| Crystal | Space group | System | Theory | Remark | Result |
|---|---|---|---|---|---|
| Hg2Be2AuAlTe6 | C2 | interstitial H | r2SCAN+rVV10, against HSE06's band edges | - | donor transition level below the conduction band minimum 0.75 eV; acceptor ionization energy 0.74 eV; min(ET − EV, EC − ET) for the deepest defect level 0.74 eV; formation energy of H_i⁺ at the VBM 1.04 eV |
| W2SiSe6 | Aem2 | hydrogen in an interstitial position (H(i)) | r2SCAN+rVV10, against HSE06's band edges | - | donor transition level below the conduction band minimum 0.95 eV; acceptor ionization energy 1.06 eV; min(ET − EV, EC − ET) for the deepest defect level 0.95 eV; formation energy of H_i⁺ at the VBM 0.66 eV |
| ZnAlPS | Pna2_1 | copper substitutional on zinc (CuZn) | r2SCAN, against HSE06's band edges | - | donor transition level below the conduction band minimum 3.12 eV; EA − EV for Cu 1.20 eV; min(ET − EV, EC − ET) for the deepest defect level 1.20 eV |
| BeSi3As2 | I-4m2 | hydrogen in an interstitial position (H(i)) | r2SCAN, against HSE06's band edges | - | donor transition level below the conduction band minimum 0.37 eV; acceptor ionization energy 0.74 eV; min(ET − EV, EC − ET) for the deepest defect level 0.37 eV; formation energy of H_i⁺ at the VBM 1.23 eV |
| LiBe2InTe4 | I-42m | hydrogen in an interstitial position (H(i)) | r2SCAN+rVV10, against HSE06's band edges | - | donor transition level below the conduction band minimum 1.23 eV; acceptor ionization energy 0.84 eV; min(ET − EV, EC − ET) for the deepest defect level 0.84 eV; formation energy of H_i⁺ at the VBM 1.15 eV |
| strontium indium sulfide | Cccm | cadmium substitutional on indium (CdIn) | r2SCAN+rVV10, against HSE06's band edges | - | donor transition level below the conduction band minimum 2.51 eV; acceptor ionization energy 0.75 eV; peak position of the acceptor luminescence band 2.15 eV; classical capture barrier 2.44 eV |
| YCu2ScTe2Se2 | P3m1 | hydrogen in an interstitial position (H(i)) | r2SCAN, against HSE06's band edges | - | donor transition level below the conduction band minimum 1.13 eV; acceptor ionization energy 0.23 eV; min(ET − EV, EC − ET) for the deepest defect level 0.23 eV; formation energy of H_i⁺ at the VBM 1.46 eV |
| In3Si4S3 | P-3m1 | interstitial H | r2SCAN+rVV10, against HSE06's band edges | - | donor transition level below the conduction band minimum 0.47 eV; acceptor ionization energy 1.08 eV; min(ET − EV, EC − ET) for the deepest defect level 0.47 eV; formation energy of H_i⁺ at the VBM 0.57 eV |
| Ca12Ga8Al3Si12AsN36 | P1 | boron substitutional on silicon (BSi) | r2SCAN, against HSE06's band edges | - | donor transition level below the conduction band minimum 1.51 eV; min(ET − EV, EC − ET) for the deepest defect level 1.39 eV; acceptor ionization energy 1.39 eV |
| orthorhombic zinc silicon nitride | - | carbon substitutional on nitrogen (CN) | r2SCAN, against HSE06's band edges | - | donor transition level below the conduction band minimum 4.03 eV; acceptor ionization energy 1.86 eV; min(ET − EV, EC − ET) for the deepest defect level 1.86 eV; peak position of the acceptor luminescence band 2.37 eV; classical capture barrier 2.29 eV |
| Mg2SnSiP4 | Pc | aluminum substitutional on silicon (AlSi) | r2SCAN+rVV10, against HSE06's band edges | - | donor transition level below the conduction band minimum 2.26 eV; ionisation energy of the Al acceptor (EA − E_VBM) 0.25 eV; min(ET − EV, EC − ET) for the deepest defect level 0.25 eV |
| β-antimony tetroxide | C2/c | hydrogen in an interstitial position (H(i)) | r2SCAN+rVV10, against HSE06's band edges | - | donor transition level below the conduction band minimum 0.48 eV; min(ET − EV, EC − ET) for the deepest defect level 0.48 eV; formation energy of H_i⁺ at the VBM -1.47 eV |
| CaHf2SiO7 | Cmcm | interstitial O | r2SCAN, against HSE06's band edges | - | donor transition level below the conduction band minimum 4.89 eV; acceptor ionization energy 2.43 eV; min(ET − EV, EC − ET) for the deepest defect level 2.59 eV |
| Mg3WN4 | I-43m | copper in an interstitial position (Cu(i)) | a hydrogen-like model (on r2SCAN's band mass) | a hydrogen-like estimate | donor transition level below the conduction band minimum 0.01 eV |
| tantalum oxytribromide | P4_2/mnm | nitrogen substitutional on oxygen (NO) | r2SCAN+rVV10, against HSE06's band edges | - | donor transition level below the conduction band minimum 2.13 eV; acceptor ionization energy 1.17 eV; min(ET − EV, EC − ET) for the deepest defect level 1.17 eV; peak position of the acceptor luminescence band 1.43 eV; classical capture barrier 0.65 eV |
| CaZnGeO4 | Pnma | cobalt substitutional on calcium (CoCa) | r2SCAN, against HSE06's band edges | - | donor transition level below the conduction band minimum 2.64 eV; depth of the deepest Co level 1.79 eV |
| MgZnS2 | Pna2_1 | phosphorus substitutional on sulfur (PS) | r2SCAN, against HSE06's band edges | - | donor transition level below the conduction band minimum 3.15 eV; dopant acceptor ionization energy EA − EV 1.53 eV; min(ET − EV, EC − ET) for the deepest defect level 1.53 eV |
| beryllium silicate | I-42d | sodium in an interstitial position (Na(i)) | r2SCAN, against HSE06's band edges | - | donor transition level below the conduction band minimum 1.58 eV; min(ET − EV, EC − ET) for the deepest defect level 1.58 eV |
| Ag2CdSiSeS3 | Cm | phosphorus substitutional on sulfur (PS) | r2SCAN, against HSE06's band edges | - | donor transition level below the conduction band minimum 1.53 eV; min(ET − EV, EC − ET) for the deepest defect level 0.74 eV; dopant acceptor ionization energy EA − EV 1.12 eV |
| Cs2InGaTeS3 | C2/c | antimony substitutional on tellurium (SbTe) | r2SCAN+rVV10, against HSE06's band edges | - | donor transition level below the conduction band minimum 2.66 eV; acceptor ionization energy 1.62 eV; min(ET − EV, EC − ET) for the deepest defect level 1.55 eV; peak position of the acceptor luminescence band 1.22 eV; classical capture barrier 0.95 eV |
| chalcopyrite zinc germanium arsenide | - | hydrogen in an interstitial position (H(i)) | r2SCAN, against HSE06's band edges | - | donor transition level below the conduction band minimum 0.26 eV; acceptor ionization energy 0.78 eV; min(ET − EV, EC − ET) for the deepest defect level 0.26 eV; formation energy of H_i⁺ at the VBM 1.28 eV |
| MgBeHfS4 | Pnma | lithium substitutional on beryllium (LiBe) | r2SCAN, against HSE06's band edges | - | donor transition level below the conduction band minimum 2.06 eV; acceptor ionization energy 0.44 eV; min(ET − EV, EC − ET) for the deepest defect level 0.44 eV |
| CaScGaSiO6 | P21/c | V on Sc's site | r2SCAN, against HSE06's band edges | - | donor transition level below the conduction band minimum 3.49 eV; acceptor ionization energy 4.71 eV; min(ET − EV, EC − ET) for the deepest defect level 2.84 eV |
| K3SbO | P1 | hydrogen in an interstitial position (H(i)) | r2SCAN, against HSE06's band edges | - | donor transition level below the conduction band minimum 0.95 eV; acceptor ionization energy 0.64 eV; min(ET − EV, EC − ET) for the deepest defect level 0.64 eV; formation energy of H_i⁺ at the VBM 0.29 eV |